In$_5$NP$_4$ in No. 160 by HISS -> calculated energy band gap 0.3 eV
CuAgIn$_2$Se$_2$Te$_2$ in No. 1 by HISS -> volume 29 A^3/atom